First-principles data

Task: estimate the DFT-r2SCAN result for O13 Pb2 Sn1 Ta4 in Cm, monoclinic (temperature: 300).
Answer: lattice thermal conductivity κ$_{L}$ in the c direction at 300 K from the phonon BTE with the r2SCAN functional 1.24 W m⁻¹ K⁻¹

Task: estimate the DFT-r2SCAN result for Cs1 In1 Si7 Te12 in P1, triclinic (temperature: 300).
Answer: lattice thermal conductivity κ$_{L}$ in the c direction at 300 K from the phonon BTE with the r2SCAN functional 0.17 W m⁻¹ K⁻¹

Q: What does DFT-r2SCAN give for C1 Mg1 Pa1 Sb1 in P4/nmm, tetragonal (temperature: 300)?
A: The lattice thermal conductivity κ$_{L}$ in the c direction at 300 K from the phonon BTE with the r2SCAN functional is 2.23 W m⁻¹ K⁻¹.

Q: What does DFT-r2SCAN give for PKU-5 (Al4B6O15) (temperature: 300)?
A: The lattice thermal conductivity κ$_{L}$ in the c direction at 300 K from the phonon BTE with the r2SCAN functional is 23.01 W m⁻¹ K⁻¹ and the r2SCAN lattice thermal conductivity to linear CTE ratio κ$_{L}$/α at 300 K is 3.64 MW/m.

Task: estimate the DFT-r2SCAN result for Ag1 Al1 Ge1 Se4 in I$\bar{4}$, tetragonal (temperature: 300).
Answer: lattice thermal conductivity κ$_{L}$ in the c direction at 300 K from the phonon BTE with the r2SCAN functional 2.10 W m⁻¹ K⁻¹

Task: estimate the DFT-r2SCAN result for Li2 S3 Si1 in Imm2, orthorhombic (temperature: 300, grain: 20).
Answer: lattice thermal conductivity κ$_{L}$ in the c direction at 300 K from the phonon BTE with the r2SCAN functional 9.22 W m⁻¹ K⁻¹

Task: estimate the r2SCAN+rVV10 result for zinc-blende GeSi (temperature: 300).
Answer: lattice thermal conductivity κ$_{L}$ in the c direction at 300 K from the phonon BTE with the r2SCAN functional 136.47 W m⁻¹ K⁻¹

Q: What does r2SCAN+rVV10 give for Cs1 Ga1 Hg1 Te3 in C2/c, monoclinic (temperature: 300)?
A: The lattice thermal conductivity κ$_{L}$ in the c direction at 300 K from the phonon BTE with the r2SCAN functional is 0.19 W m⁻¹ K⁻¹.